Relaxed structures from a DFT study of Zr on Mo's site beside an adatom of H in free-standing monolayer 2H-MoTe2

They can include metastable forms and reference structures, such as a clean host or a free molecule. Learned potentials proposed many of the starting structures, and made any amorphous part.

A slab (HMo35Te72Zr, charge +2, net moment 1 μB), relaxed in rev-vdW-DF2:
109
Lattice="21.2289 0 0 -10.6145 18.3848 0 0 0 20" pbc="T T F"
Te 0.008 2.192 7.418
Te 1.779 5.165 7.441
Te 7.048 14.265 7.45
Te -8.712 17.295 7.417
Te -5.252 17.343 7.441
Te 5.263 17.356 7.449
Te 3.516 2.03 7.509
Te 7.075 2.04 7.476
Te 10.613 2.046 7.465
Te 14.15 2.039 7.492
Te 17.694 2.06 7.493
Te 5.304 5.107 7.476
Te 8.842 5.105 7.477
Te 12.381 5.107 7.48
Te 15.915 5.112 7.48
Te -1.781 5.155 7.465
Te -3.546 8.183 7.475
Te 0.001 8.187 7.483
Te 3.543 8.183 7.474
Te 7.079 8.168 7.465
Te 10.613 8.169 7.48
Te 14.147 8.168 7.462
Te -5.301 11.223 7.475
Te -1.762 11.239 7.468
Te 1.769 11.242 7.465
Te 5.306 11.225 7.477
Te 8.84 11.235 7.492
Te 12.385 11.227 7.481
Te -7.04 14.265 7.466
Te -3.524 14.292 7.483
Te 0.006 14.296 7.465
Te 3.539 14.3 7.5
Te 10.631 14.294 7.493
Te -1.757 17.361 7.474
Te 1.76 17.367 7.477
Te 8.774 17.323 7.562
Mo 10.613 0.013 9.29
Mo 17.515 0.03 9.316
Zr 0.161 0.092 9.308
Mo 5.304 3.062 9.289
Mo 8.849 3.055 9.287
Mo 12.372 3.059 9.292
Mo 15.92 3.074 9.3
Mo -1.793 3.153 9.302
Mo 1.784 3.191 9.295
Mo -3.545 6.145 9.292
Mo 0.009 6.13 9.291
Mo 3.53 6.139 9.288
Mo 7.07 6.136 9.287
Mo 10.609 6.125 9.289
Mo 14.152 6.143 9.291
Mo -1.777 9.207 9.288
Mo 1.778 9.213 9.288
Mo 5.318 9.184 9.29
Mo 8.835 9.185 9.292
Mo 12.396 9.185 9.291
Mo 15.904 9.182 9.289
Mo -7.065 12.242 9.293
Mo -3.53 12.242 9.288
Mo 3.537 12.238 9.292
Mo 0.005 12.259 9.288
Mo 7.056 12.264 9.301
Mo 10.622 12.25 9.3
Mo 8.784 15.154 9.316
Mo -8.781 15.257 9.302
Mo -5.301 15.327 9.291
Mo -1.747 15.317 9.288
Mo 1.752 15.328 9.292
Mo 5.334 15.336 9.301
Mo -6.96 18.334 9.295
Mo -3.533 18.373 9.288
Mo 3.534 18.363 9.301
Te 8.765 17.317 10.931
Te 3.522 2.034 11.075
Te 7.076 2.04 11.099
Te 10.609 2.046 11.113
Te 14.14 2.044 11.103
Te 17.689 2.084 11.117
Te 5.305 5.108 11.099
Te 8.841 5.104 11.098
Te 12.379 5.109 11.1
Te 15.912 5.123 11.108
Te -1.78 5.167 11.124
Te 1.783 5.172 11.14
Te -3.545 8.187 11.104
Te 0.001 8.191 11.094
Te 3.541 8.182 11.101
Te 7.077 8.164 11.113
Te 10.614 8.166 11.101
Te 14.149 8.169 11.118
Te -5.297 11.221 11.105
Te -1.762 11.239 11.107
Te 1.765 11.24 11.112
Te 5.296 11.215 11.11
Te 8.84 11.223 11.103
Te 12.392 11.219 11.108
Te -7.03 14.26 11.124
Te -3.52 14.29 11.094
Te 0.002 14.293 11.112
Te 3.528 14.294 11.09
Te 10.649 14.277 11.117
Te -5.243 17.343 11.14
Te -1.758 17.361 11.101
Te 1.746 17.364 11.11
Te 0.015 2.213 11.183
Te 7.027 14.244 11.16
Te -8.69 17.292 11.184
Te 5.235 17.348 11.161
H 8.423 17.12 12.583

A slab (HMo35Te72Zr, charge +1, net moment 2 μB), relaxed in rev-vdW-DF2:
109
Lattice="21.2289 0 0 -10.6145 18.3848 0 0 0 20" pbc="T T F"
Te 3.528 2.037 8.137
Te 7.078 2.045 8.102
Te 10.617 2.047 8.09
Te 14.157 2.045 8.101
Te 17.707 2.037 8.137
Te 0.003 2.14 8.093
Te -1.775 5.142 8.094
Te 1.781 5.142 8.095
Te 5.311 5.107 8.101
Te 8.848 5.108 8.097
Te 12.386 5.108 8.097
Te 15.924 5.108 8.1
Te -3.538 8.181 8.094
Te 0.003 8.182 8.099
Te 3.545 8.181 8.094
Te 7.082 8.172 8.093
Te 10.617 8.173 8.098
Te 14.153 8.172 8.092
Te -5.3 11.23 8.096
Te -1.764 11.24 8.09
Te 1.77 11.24 8.09
Te 5.306 11.23 8.096
Te 8.851 11.237 8.108
Te 12.384 11.237 8.108
Te -7.053 14.275 8.103
Te -3.531 14.298 8.106
Te 0.003 14.299 8.09
Te 3.537 14.298 8.105
Te 7.059 14.275 8.102
Te -8.756 17.308 8.086
Te 8.763 17.309 8.086
Te -5.279 17.357 8.104
Te -1.76 17.364 8.095
Te 1.765 17.365 8.095
Te 5.285 17.357 8.102
Te 10.618 14.318 8.157
Mo 7.097 0 9.915
Mo 10.617 0.009 9.907
Mo 14.139 0 9.915
Mo -1.782 3.141 9.933
Mo 1.788 3.14 9.933
Mo 5.316 3.07 9.921
Mo 8.853 3.062 9.908
Mo 12.382 3.062 9.908
Mo 15.919 3.07 9.92
Mo -3.541 6.146 9.912
Mo 0.003 6.143 9.916
Mo 3.548 6.147 9.912
Mo 7.079 6.134 9.908
Mo 10.617 6.129 9.907
Mo 14.157 6.134 9.908
Mo -1.769 9.204 9.907
Mo 1.775 9.205 9.907
Mo 5.314 9.19 9.908
Mo 8.845 9.19 9.912
Mo 12.39 9.189 9.911
Mo 15.92 9.19 9.908
Mo -7.059 12.241 9.919
Mo -3.529 12.249 9.91
Mo 3.535 12.249 9.909
Mo 7.066 12.241 9.919
Mo 10.617 12.247 9.93
Mo 0.003 12.259 9.906
Mo -5.298 15.314 9.923
Mo -1.755 15.321 9.909
Mo 1.761 15.321 9.909
Mo 5.304 15.314 9.923
Mo -7.01 18.366 9.943
Mo 7.015 18.365 9.941
Mo -8.778 15.274 9.951
Mo 8.784 15.274 9.95
Zr 10.618 18.362 9.98
Te 7.09 2.048 11.726
Te 10.618 2.047 11.724
Te 14.145 2.048 11.725
Te 3.545 2.054 11.73
Te 17.69 2.054 11.729
Te 5.316 5.118 11.725
Te 8.85 5.109 11.717
Te 12.385 5.109 11.717
Te 15.919 5.118 11.725
Te -1.782 5.166 11.745
Te 1.788 5.166 11.745
Te -3.538 8.186 11.723
Te 0.003 8.192 11.72
Te 3.544 8.186 11.723
Te 7.08 8.169 11.725
Te 10.618 8.167 11.721
Te 14.155 8.169 11.725
Te -5.29 11.22 11.727
Te -1.76 11.239 11.724
Te 1.767 11.239 11.724
Te 5.296 11.221 11.727
Te 8.842 11.222 11.731
Te 12.392 11.222 11.731
Te -3.516 14.29 11.723
Te 0.003 14.296 11.725
Te 3.523 14.29 11.722
Te 10.617 14.293 11.736
Te -1.749 17.363 11.724
Te 1.756 17.363 11.723
Te 0.003 2.209 11.796
Te -7.024 14.244 11.758
Te 7.03 14.245 11.758
Te -8.647 17.256 11.836
Te 8.654 17.257 11.835
Te -5.24 17.352 11.75
Te 5.246 17.352 11.75
H 10.623 17.99 11.914

A slab (HMo35Te72Zr, net moment 1 μB), relaxed in rev-vdW-DF2:
109
Lattice="21.2289 0 0 -10.6145 18.3848 0 0 0 20" pbc="T T F"
Te 3.536 2.041 8.132
Te 7.078 2.046 8.114
Te 10.615 2.046 8.104
Te 14.16 2.044 8.112
Te 0.006 2.13 8.095
Te -1.774 5.143 8.101
Te 1.781 5.128 8.127
Te 5.311 5.107 8.115
Te 8.849 5.109 8.103
Te 12.386 5.108 8.106
Te 15.925 5.109 8.104
Te -3.535 8.181 8.105
Te 0.005 8.184 8.103
Te 3.542 8.182 8.099
Te 7.08 8.171 8.107
Te 10.616 8.174 8.108
Te 14.154 8.174 8.104
Te -5.299 11.234 8.107
Te -1.764 11.241 8.1
Te 1.769 11.238 8.103
Te 5.305 11.23 8.104
Te 8.852 11.242 8.12
Te 12.385 11.239 8.114
Te -7.055 14.278 8.115
Te -3.53 14.299 8.11
Te 0.001 14.301 8.103
Te 3.536 14.298 8.116
Te 7.055 14.275 8.107
Te -8.764 17.313 8.083
Te 8.757 17.307 8.098
Te -5.293 17.365 8.138
Te -1.761 17.363 8.102
Te 1.764 17.364 8.104
Te 5.279 17.353 8.102
Te 17.713 2.035 8.152
Te 10.618 14.324 8.171
Mo 7.112 0.004 9.925
Mo 10.616 0.003 9.916
Mo -1.759 3.142 9.938
Mo 1.8 3.093 9.943
Mo 5.312 3.066 9.931
Mo 8.851 3.071 9.917
Mo 12.383 3.062 9.915
Mo 15.921 3.078 9.925
Mo -3.543 6.143 9.918
Mo 7.085 6.129 9.917
Mo 10.617 6.129 9.914
Mo 14.158 6.131 9.914
Mo -0.011 6.157 9.923
Mo 3.554 6.161 9.921
Mo -5.304 9.194 9.914
Mo -1.763 9.205 9.914
Mo 1.774 9.199 9.915
Mo 5.307 9.193 9.917
Mo 8.845 9.192 9.919
Mo 12.388 9.192 9.918
Mo -7.063 12.239 9.927
Mo 3.536 12.249 9.917
Mo 7.06 12.244 9.926
Mo 10.625 12.249 9.938
Mo -3.525 12.254 9.918
Mo 0.002 12.259 9.914
Mo -5.292 15.298 9.933
Mo -1.761 15.323 9.918
Mo 1.761 15.323 9.917
Mo 5.305 15.318 9.93
Mo 3.525 18.379 9.922
Mo 6.995 18.354 9.945
Mo 3.565 0.013 9.954
Mo -8.774 15.295 9.958
Mo 8.774 15.266 9.957
Zr -10.602 18.36 9.984
Te 7.091 2.05 11.734
Te 10.617 2.046 11.727
Te 14.15 2.048 11.727
Te 17.697 2.051 11.722
Te 5.316 5.119 11.731
Te 8.852 5.111 11.729
Te 12.386 5.109 11.722
Te 15.92 5.118 11.733
Te 1.785 5.152 11.73
Te -3.535 8.185 11.725
Te 0.003 8.193 11.732
Te 3.542 8.188 11.736
Te 7.078 8.17 11.727
Te 10.617 8.169 11.726
Te 14.157 8.17 11.726
Te -5.289 11.223 11.731
Te -1.76 11.239 11.73
Te 1.766 11.238 11.728
Te 5.295 11.222 11.735
Te 8.844 11.227 11.734
Te 12.393 11.222 11.74
Te -3.515 14.29 11.736
Te 0.002 14.297 11.729
Te 3.523 14.291 11.727
Te 10.617 14.299 11.737
Te -5.253 17.36 11.737
Te -1.749 17.361 11.736
Te 1.756 17.363 11.731
Te 3.553 2.06 11.757
Te 0.002 2.196 11.806
Te -1.782 5.165 11.751
Te -7.027 14.246 11.763
Te 7.027 14.247 11.767
Te 5.242 17.35 11.762
Te 8.653 17.259 11.831
Te -8.65 17.261 11.856
H 10.656 17.957 11.917

A slab (HMo35Te72Zr, charge -1), relaxed in rev-vdW-DF2:
109
Lattice="21.2289 0 0 -10.6145 18.3848 0 0 0 20" pbc="T T F"
Te 3.52 2.033 8.15
Te 7.072 2.04 8.116
Te 10.615 2.041 8.113
Te 14.157 2.04 8.117
Te 0 2.134 8.092
Te -1.776 5.134 8.118
Te 1.776 5.135 8.117
Te 5.304 5.103 8.118
Te 8.845 5.106 8.111
Te 12.384 5.105 8.111
Te 15.925 5.103 8.119
Te -3.538 8.18 8.106
Te 0 8.183 8.111
Te 3.538 8.18 8.106
Te 7.076 8.172 8.114
Te 10.614 8.172 8.115
Te 14.153 8.171 8.114
Te -5.3 11.23 8.11
Te -1.766 11.237 8.107
Te 1.767 11.237 8.108
Te 5.3 11.23 8.111
Te 8.848 11.24 8.124
Te 12.381 11.24 8.124
Te -7.058 14.277 8.123
Te -3.531 14.295 8.115
Te 0 14.296 8.109
Te 3.532 14.295 8.116
Te 7.058 14.277 8.124
Te -8.762 17.309 8.088
Te 8.762 17.309 8.088
Te -5.286 17.356 8.125
Te -1.762 17.358 8.106
Te 1.763 17.358 8.107
Te 5.286 17.356 8.127
Te 17.708 2.033 8.15
Te 10.614 14.323 8.17
Mo -1.779 3.123 9.943
Mo 1.778 3.124 9.942
Mo 5.311 3.063 9.931
Mo 8.845 3.063 9.92
Mo 12.383 3.063 9.921
Mo 15.918 3.063 9.932
Mo 7.078 6.128 9.921
Mo 10.614 6.126 9.92
Mo 14.151 6.128 9.921
Mo -3.544 6.155 9.924
Mo 0 6.155 9.927
Mo 3.544 6.155 9.924
Mo -5.301 9.193 9.921
Mo -1.77 9.202 9.92
Mo 1.77 9.202 9.92
Mo 5.301 9.193 9.921
Mo 8.844 9.19 9.925
Mo 12.385 9.19 9.924
Mo -7.057 12.235 9.931
Mo 7.057 12.235 9.931
Mo -3.53 12.251 9.922
Mo 0 12.256 9.919
Mo 3.53 12.251 9.923
Mo 10.614 12.25 9.942
Mo -5.288 15.304 9.933
Mo -1.761 15.318 9.921
Mo 1.762 15.318 9.922
Mo 5.288 15.304 9.934
Mo -7.028 18.364 9.95
Mo -3.509 18.379 9.926
Mo 0 18.377 9.919
Mo 3.509 18.379 9.927
Mo -8.788 15.284 9.958
Mo 8.788 15.284 9.959
Mo 7.028 18.365 9.951
Zr 10.615 18.366 9.974
Te 3.536 2.048 11.736
Te 7.083 2.043 11.734
Te 10.614 2.04 11.726
Te 14.146 2.043 11.734
Te 17.693 2.049 11.737
Te 5.308 5.112 11.731
Te 8.846 5.106 11.729
Te 12.383 5.106 11.729
Te 15.921 5.112 11.731
Te -1.782 5.156 11.744
Te 1.782 5.156 11.744
Te -3.537 8.185 11.736
Te 0 8.191 11.734
Te 3.537 8.184 11.736
Te 7.073 8.169 11.729
Te 10.615 8.167 11.73
Te 14.156 8.169 11.729
Te -5.291 11.222 11.738
Te -1.764 11.237 11.733
Te 1.763 11.237 11.733
Te 5.291 11.222 11.738
Te 8.84 11.226 11.74
Te 12.389 11.226 11.739
Te -3.519 14.288 11.737
Te 0 14.294 11.732
Te 3.519 14.288 11.738
Te 10.615 14.3 11.742
Te -5.25 17.352 11.747
Te -1.754 17.357 11.737
Te 1.753 17.357 11.737
Te 5.25 17.352 11.748
Te 0 2.197 11.806
Te 7.032 14.25 11.759
Te -7.032 14.25 11.758
Te -8.661 17.263 11.841
Te 8.661 17.262 11.842
H 10.612 18.006 11.912
